DFT results

LiScNi2H6 (Fm-3m) by PET-OMat, quasi-harmonic to first order (on a structure that the potential relaxed and DFT didn't) => average linear thermal expansion coefficient at 300 K (machine-learning potential) 9.2 ppm/°C, mean linear thermal expansion coefficient from 300 to 1000 K predicted by a machine-learning potential 12.1 ppm/°C, Grüneisen parameter γ at 300 K (MLIP) 0.88, MLIP-predicted coefficient of thermal expansion α<sub>a</sub> at 300 K 9.2 ppm/°C, b-axis CTE at 300 K (ML potential) 9.2 ppm/°C, MLIP-predicted c-axis CTE at 300 K 9.2 ppm/°C
CuC<sub>2</sub>N<sub>3</sub> (Cmcm) by r²SCAN+rVV10 => lowest optical phonon frequency 15 cm⁻¹, wavenumber of the highest vibrational mode at the Brillouin zone center with TO–LO splitting 2397 cm⁻¹, total bandwidth of hyperbolic dispersion 164 cm⁻¹, lowest polar phonon frequency 43 cm⁻¹
Th(CN2)2 (I4/mcm), start: r²SCAN by GW (G0W0@r²SCAN) => computed energy gap 3.57 eV
Ti<sub>2</sub>BiNaO<sub>6</sub> (Pc) by r²SCAN => static ε<sub>r</sub> 71.4; vs measured: Bi0.5Na0.5TiO3 (alloy, rhombohedral perovskite, R3c): static permittivity 525 (ceramic, at 1 MHz)
Zn<sub>4</sub>BaAs<sub>2</sub> (Cmmm) by r²SCAN+rVV10 => solar-weighted absorptance of a planar surface 54 %, −ε<sub>1</sub>/ε<sub>2</sub> at 1550 nm 0.79, reflectance at 1550 nm 59 %, visible light transmission (VLT) at 10 nm film thickness 29 %, reflectance contrast between polarisations at 1550 nm 52 points, principal plasma energy ratio ħω_p,mid/ħω_p,max 0.89
Li2Te (P4/nmm) by r²SCAN+rVV10 => net magnetic moment μ 0.00 μB/atom
In<sub>2</sub>CaTe<sub>4</sub> (I-42m) by HSE => computed minimum vertical gap between the valence and conduction bands 1.56 eV
AlWB MAB phase by r²SCAN => r2SCAN square-wire resistivity ρ (w = 8 nm, T = 300 K) 24.8 micro-ohm cm
CdCs<sub>3</sub>Br<sub>5</sub> (I4/mcm) by r²SCAN+rVV10 => computed energy gap 3.66 eV
NbOBr<sub>2</sub> (C2) by r²SCAN+rVV10, at 0 K, by one route => spontaneous polarization 20.5 μC/cm²
NbLi<sub>3</sub>S<sub>4</sub> (P-43m) by r²SCAN+rVV10 => formation energy per atom -1.26 eV/atom
YKTe<sub>2</sub> (R-3m) by r²SCAN+rVV10 => computed Kane energy parameter of the lowest vertical band-to-band transition 2.81 eV